When the etch step (*Ge)(*GeF)(*Si)SiF → (*Ge)(*Si)SiF2 + *Ge (F moving from its neighbour; once the site has reacted with 1 F2) on clean, dimer-reconstructed Si₀.₅Ge₀.₅(100) with buckled dimers in a p(2×2) cell (1.22 nm² slab model) is calculated with r2SCAN+rVV10 (remark: not checked against measurements; one random arrangement of the alloy), the reaction energy is 0.10 eV. When the reaction Hf-O + NH3 → Hf-NH2 + H-O of one molecule with one Hf-O bond in amorphous La2Hf2O7 (lowest found in a search over such bonds) is calculated with PBE0-D3(BJ) on r2SCAN+rVV10 geometries (remark: the same calculation in r2SCAN+rVV10 missed its lab check on reaction energies; a learned potential made the glass; the search is unsure in glasses with a metal; the attacked bond doesn't fully break), the ΔE_rxn (vs. free molecule + empty glass, negative = favourable) is -0.12 eV. When the HfSi(210) surface reaction Si₃H₈* → SiH₃SiHSiH₃* + H* (Si-terminated slab, cell edges b < c < a) is calculated with optB88-vdW//rev-vdW-DF2 (remark: not checked against measurements; an adsorbate has partly split), the energy change of the surface reaction, each species adsorbed on its own is -0.10 eV. When the reaction Cu(dmap)* → Cu(CH3N(CH3)CH2C(CH3)O)* + H* on Al/Cu-terminated θ-CuAl2(101) (dmap: 1-dimethylamino-2-propoxide) is calculated with optB88-vdW//rev-vdW-DF2 (remark: this method puts whole depositions too far uphill), the energy change of the surface reaction, each species adsorbed on its own is 0.78 eV. We ran RPBE//rev-vdW-DF2 on the dissociation of adsorbed CHCCHCHO into adsorbed CHCHCCH and O on Pt(111) (remark: not checked against measurements) and found that its energy change of the surface reaction, each species adsorbed on its own is 0.63 eV. We ran HSE06-D3(BJ)//r2SCAN+rVV10 on the etch step *Ga + *NH2 + HCl(g) → *Ga-Cl + NH3(g) (HCl turning NH2 into NH3; once the site has reacted with 1 HCl) on NH₂/H-terminated GaN(101̄0) (one NH₂ per surface Ga, one H per surface N) (0.99 nm² slab model) (remark: not checked against measurements; includes the relief of any strain from the step before; other bonds change too) and found that its reaction energy ΔEr (free reactants → free products) is -0.51 eV. When the reaction P=O + HCl → P(Cl)-OH of one molecule with one P=O bond in borophosphosilicate glass with three B and two P to 14 Si (modelled as Si28B6P4O75) (mean over 3 typical bonds) is calculated with r2SCAN+rVV10 (remark: this method missed its lab check on reaction energies; the glass is a bond-switching model; many such bonds gave no path; at some sites it includes a lasting rearrangement of the glass), the ΔE_rxn (vs. free molecule + empty glass, negative = favourable) is 0.73 eV. When the reaction ZrCp2Cl2* + Si* → ZrCp2Cl* + SiCl* on Si-terminated ZrSi2(021) (axes c < a < b) is calculated with r2SCAN+rVV10//rev-vdW-DF2 (remark: this method puts whole depositions too far uphill), the energy change of the surface reaction, each species adsorbed on its own is 0.00 eV. We ran RPBE//rev-vdW-DF2 on the splitting of surface-bound CH₃CH₂OH into surface-bound CH₃CHOH and H on the rhodium (111) surface already carrying 1.9 ethylcyclopentadienyl ligands per square nanometer (lateral cell area: 1.57 nm²) (remark: not checked against measurements) and found that its energy change of the surface reaction, each species adsorbed on its own is 0.03 eV. We ran HSE06-D3(BJ)//r2SCAN+rVV10 on the etch step (*N)(*O)2SiF + HF(g) + HF(g) → (*N)(*O)SiF2 + *OH + HF(g) (HF breaking the Si-O back bond, with a second HF as the proton's relay) on Si₂N₂O (amorphous, surface groups per nm²: 1.7 NH₂, 3.4 OH, 3.4 NH) (at the reacting Si, whose initial neighbours F, O, O and N sit at 1.59, 1.62, 1.62 and 1.70 Å, with cleavage of the 1.62 Å bond, lateral cell area 1.18 nm²) (remark: not checked against measurements; its edge-sharing tetrahedra may be unusually reactive; one patch of a glass that a learned potential made; one site of one small amorphous model; the surface is metastable, as it has a lower form) and found that its reaction energy ΔEr (free reactants → free products) is -0.33 eV, its energy of the adsorbed products relative to the separated reactants is -0.93 eV and its desorption energy E_des of the volatile product is 0.60 eV. When the reaction Ti(CH2)Cl3* → TiCl3* + CH2* on Si/Ti-terminated C54-TiSi2(131) (axes a < b < c) is calculated with rev-vdW-DF2 (remark: this method puts whole depositions too far uphill), the energy change of the surface reaction, each species adsorbed on its own is -0.56 eV. We ran rev-vdW-DF2 on the surface reaction SiH₃Cl* → SiH₃* + Cl* on silicon-terminated CoSi₂(111) precovered with 3.6 CO/nm² (lateral cell area: 1.12 nm²) (remark: not checked against measurements) and found that its energy change of the surface reaction, each species adsorbed on its own is -0.41 eV.